crystal & space group & system & method & result & lab value \\
\hline
rhombohedral ScF3 & R-3c, No. 167 & - & r2SCAN+U+rVV10 & density 2.99 g/cm³ & density 2.62 g/cm³ \\
Mo6Al4O15 & R-3c, No. 167 & - & r2SCAN+U & density 5.84 g/cm³; energy above competing phases 26 meV/atom & - \\
Mg5V3O8 & Amm2 & - & r2SCAN+U & density 4.35 g/cm³; energy above competing phases 7 meV/atom & - \\
Cu4FeS4 & I-42m & - & r²SCAN & density 4.86 g/cm³; energy above competing phases 3 meV/atom; cohesive energy 3.95 eV/atom; states at Fermi level 0.30 per eV per atom & - \\
BiTlLi2 & R-3m, No. 166 & - & r2SCAN+rVV10 & density 7.84 g/cm³; energy above competing phases 43 meV/atom; cohesive energy 2.42 eV/atom; states at Fermi level 0.03 per eV per atom & - \\
HfSi2N4 & R-3m, No. 166 & - & r²SCAN & density 6.17 g/cm³; energy above competing phases 221 meV/atom; cohesive energy 6.24 eV/atom & - \\
Hg6SiPo4S4 & F-43m, No. 216 & - & r2SCAN+rVV10 & density 7.95 g/cm³; energy above competing phases 106 meV/atom; cohesive energy 2.22 eV/atom; states at Fermi level 0.01 per eV per atom & - \\
ZnBiLaO4 & Pca21, No. 29 & - & r2SCAN+rVV10 & density 7.39 g/cm³; energy above competing phases 59 meV/atom; cohesive energy 5.10 eV/atom & - \\
Cu4O & Cmme & - & r²SCAN & density 7.38 g/cm³; energy above competing phases 47 meV/atom; cohesive energy 3.95 eV/atom; states at Fermi level 0.13 per eV per atom & - \\
Ag9Cu3Au4Te6S2 & R3 & no spin & r2SCAN+rVV10 & density 9.00 g/cm³; cohesive energy 3.27 eV/atom & - \\
InZn2Co & P21, No. 4 & - & r²SCAN & density 7.77 g/cm³; energy above competing phases 28 meV/atom; cohesive energy 2.55 eV/atom; states at Fermi level 0.37 per eV per atom & - \\
NiPt7 & Fm-3m & - & r²SCAN & density 19.90 g/cm³; cohesive energy 5.60 eV/atom & - \\
Ta2RuAu & Pmm2 & - & r²SCAN & density 16.43 g/cm³; energy above competing phases 83 meV/atom; cohesive energy 6.61 eV/atom; states at Fermi level 0.74 per eV per atom & - \\
AuSbO & P-1 & - & r2SCAN+rVV10 & density 9.96 g/cm³; energy above competing phases 69 meV/atom; cohesive energy 3.90 eV/atom; states at Fermi level 0.15 per eV per atom & - \\
Sc2BiSe5 & C2/m, No. 12 & - & r2SCAN+rVV10 & density 5.51 g/cm³; energy above competing phases 77 meV/atom; cohesive energy 4.36 eV/atom & - \\
PtCa2GeP4 & Cmmm, No. 65 & - & r²SCAN & density 4.70 g/cm³; energy above competing phases 329 meV/atom; cohesive energy 4.04 eV/atom; states at Fermi level 0.33 per eV per atom & - \\
Y2CuHfO6 & C2/m & - & r²SCAN & density 6.57 g/cm³; energy above competing phases 53 meV/atom; cohesive energy 6.76 eV/atom & - \\
ThAs & Fm-3m, No. 225 & - & r2SCAN+rVV10 & density 9.48 g/cm³; energy above competing phases -220 meV/atom; cohesive energy 6.31 eV/atom; states at Fermi level 0.64 per eV per atom & - \\
L12 GaFe3 & Pm-3m, No. 221 & - & r²SCAN & density 8.16 g/cm³; energy above competing phases -26 meV/atom; cohesive energy 4.33 eV/atom; states at Fermi level 0.39 per eV per atom & - \\
Al2PrLaO6 & I-42m, No. 121 & - & r²SCAN & density 6.60 g/cm³; energy above competing phases 1 meV/atom & - \\
AuSbO2 & Cmcm, No. 63 & - & r2SCAN+rVV10 & density 9.58 g/cm³; energy above competing phases 351 meV/atom; cohesive energy 3.90 eV/atom; states at Fermi level 0.20 per eV per atom & - \\
TiCu3Au2 & P-62m & - & r²SCAN & density 12.14 g/cm³; energy above competing phases 109 meV/atom; cohesive energy 4.00 eV/atom; states at Fermi level 0.79 per eV per atom & - \\
Ga5RuO4 & P-1 & - & r²SCAN & density 7.36 g/cm³; energy above competing phases 86 meV/atom; cohesive energy 4.63 eV/atom; states at Fermi level 0.03 per eV per atom & - \\
AlSc2N3 & P3m1, No. 156 & spin-paired calculation & r²SCAN & density 3.95 g/cm³; cohesive energy 6.25 eV/atom; states at Fermi level 0.134 per eV per atom & - \\
K3MnGa2O6(OH)4 & P1 & - & r²SCAN & density 2.72 g/cm³; energy above competing phases 45 meV/atom; cohesive energy 4.05 eV/atom & - \\
IrRh2BiO6 & Cmmm, No. 65 & - & r²SCAN & density 9.85 g/cm³; cohesive energy 4.69 eV/atom; states at Fermi level 0.236 per eV per atom & - \\
IrAlO3 & R3m, No. 160 & - & r²SCAN & density 8.85 g/cm³; energy above competing phases 156 meV/atom; cohesive energy 5.77 eV/atom & - \\
VH & Cccm, No. 66 & - & r²SCAN & density 5.18 g/cm³; cohesive energy 3.78 eV/atom; states at Fermi level 0.086 per eV per atom & VH (phase not stated): density 5.4 g/cm³ \\
Ga5C & P2/m, No. 10 & - & r²SCAN & density 5.30 g/cm³; energy above competing phases 66 meV/atom; cohesive energy 3.57 eV/atom; states at Fermi level 0.24 per eV per atom & - \\
TaSnAlO6 & P21212, No. 18 & - & r2SCAN+rVV10 & density 7.36 g/cm³; energy above competing phases 8 meV/atom; cohesive energy 6.45 eV/atom & - \\
CaNiAu5As3 & P21/c & - & r²SCAN & density 11.49 g/cm³; energy above competing phases 69 meV/atom; cohesive energy 3.56 eV/atom; states at Fermi level 0.29 per eV per atom & - \\
HfUGd2O8 & R-3m, No. 166 & - & r²SCAN & density 9.48 g/cm³; cohesive energy 7.19 eV/atom & - \\